Calculated properties

Calculations on (111) cleavage of InAs [F-43m, #216] (interlayer spacing 2.65 Å at the cut, In termination on one face and As on the other) with PBEsol on rescaled r2SCAN geometries (remark: not checked against measurements) yield a peak cohesive stress in unrelaxed cleavage, approximated by the stress at r2SCAN's peak-stress opening of 12.6 GPa.